Simulation summary

KBeTiS₃ [Cmcm, orthorhombic]
functional: r2SCAN
nearest neighbours (Be–S): 2.09 Å
nearest neighbours (Ti–S): 2.49 Å
nearest neighbours (K–S): 3.18 Å

MgIrZn₄ [P6/mmm, hexagonal]
functional: r2SCAN
nearest neighbours (Zn–Zn): 2.46 Å
nearest neighbours (Mg–Ir): 2.75 Å

CaAgBiF₆ [P4₂nm, tetragonal]
functional: r2SCAN
nearest neighbours (Bi–F): 2.24 Å
nearest neighbours (Ca–F): 2.26 Å
nearest neighbours (Ag–F): 2.36 Å

MoZn6 [Fm-3m]
functional: r2SCAN
nearest neighbours (Mo–Zn): 2.69 Å

Ba₃YNb₂O₉ [P-3m1, trigonal]
functional: r2SCAN
nearest neighbours (Nb–O): 1.97 Å
nearest neighbours (Y–O): 2.23 Å
nearest neighbours (Ba–O): 2.93 Å

V₅Ge₃B [P6₃/mcm, hexagonal]
functional: r2SCAN
nearest neighbours (V–B): 2.16 Å
nearest neighbours (V–V): 2.45 Å
nearest neighbours (V–Ge): 2.56 Å

Rb₂TlNbS₄ [I-4, tetragonal]
functional: r²SCAN+rVV10
nearest neighbours (Nb–S): 2.28 Å
nearest neighbours (Tl–S): 3.00 Å
nearest neighbours (Rb–S): 3.19 Å

Sc₅Mo₂ [I4/mmm, tetragonal]
functional: r2SCAN
nearest neighbours (Mo–Mo): 2.67 Å
nearest neighbours (Sc–Mo): 2.90 Å
nearest neighbours (Sc–Sc): 3.23 Å

K₂TcN₃ [Cmcm, orthorhombic]
functional: r2SCAN
nearest neighbours (Tc–N): 1.73 Å
nearest neighbours (K–N): 2.75 Å

C24H32Cl2N8O2Pt [P-1]
functional: r²SCAN+rVV10
nearest neighbours (Pt–Cl): 2.32 Å

CmAg5 [F-43m]
functional: r2SCAN
nearest neighbours (Ag–Ag): 2.75 Å
nearest neighbours (Cm–Ag): 3.24 Å

CrHfSe₄ [P2/m, monoclinic]
functional: r²SCAN+rVV10
nearest neighbours (Cr–Se): 2.53 Å
nearest neighbours (Hf–Se): 2.63 Å

SrAg₂P₂ [I4/mmm, tetragonal]
functional: r2SCAN
nearest neighbours (P–P): 2.29 Å
nearest neighbours (Ag–P): 2.66 Å
nearest neighbours (Sr–P): 3.27 Å

Y(NH₃)₅(BH₄)₃ [P6₃, hexagonal]
functional: r²SCAN+rVV10
nearest neighbours (N–H): 1.02 Å
nearest neighbours (H–B): 1.21 Å
nearest neighbours (N–Y): 2.39 Å

La₂ZnVO₆ [P2₁/c, monoclinic]
functional: r²SCAN+U
nearest neighbours (V–O): 1.87 Å
nearest neighbours (Zn–O): 2.08 Å
nearest neighbours (La–O): 2.42 Å

C7H4N4S [P21/c]
functional: r²SCAN+rVV10
nearest neighbours (H–N): 1.05 Å
nearest neighbours (C–H): 1.08 Å
nearest neighbours (C–N): 1.16 Å
nearest neighbours (N–N): 1.29 Å
nearest neighbours (C–C): 1.37 Å
nearest neighbours (C–S): 1.70 Å